Calculated properties

When AuRuF6 (space group R-3) is calculated with r2SCAN (remark: elastically unstable), the C15 is 0.5 GPa. When RbCdI3·H2O (space group #9) is calculated with r²SCAN+rVV10, the C11 is 15.2 GPa, the C12 is 10.5 GPa, the C13 is 11.5 GPa, the C22 is 16.0 GPa, the C23 is 9.3 GPa and the C33 is 25.3 GPa. We ran r2SCAN on YZr9O20 (space group #1) and found that its C24 is 38.7 GPa, its C25 is -20.7 GPa, its C26 is -63.8 GPa, its C34 is 1.7 GPa, its C35 is 69.5 GPa and its C36 is -20.8 GPa. We ran r²SCAN+rVV10 on BaPtS2 (space group #63) and found that its C44 is 12.9 GPa, its C55 is 4.2 GPa and its C66 is 31.5 GPa.